Computed values

Q: What does DFT (PBEsol) give for RuFeCTe (Pmn2_1, #31) (remark: not the ground state)?
A: The net moment is 0.32 μB/atom.

Q: What does DFT-LDA give for Mn3Ni3AsP2 (P-6) (remark: not the ground state)?
A: The net moment is 0.87 μB/atom.

Task: estimate the DFT (PBE) result for CoCuAl2 (P4/mmm, #123).
Answer: net moment 0.11 μB/atom

Q: What does DFT (PBE) give for monoclinic Cr3Se4 (uniaxial strain ε = -2% along [010])?
A: The net moment is 1.42 μB/atom.

Q: What does r2SCAN meta-GGA give for ZrWMnOs (I-4m2)?
A: The net moment is 0.00 μB/atom.

Q: What does WC give for FePdNi (Imm2, #44)?
A: The net moment is 1.24 μB/atom.

Task: estimate the DFT (PBEsol) result for CoPt2RuSi4 (Pm, #6) (under 6 GPa pressure).
Answer: net moment 0.00 μB/atom

Task: estimate the DFT (PBE) result for TiSi2 (Fm-3m, #225).
Answer: net moment 0.12 μB/atom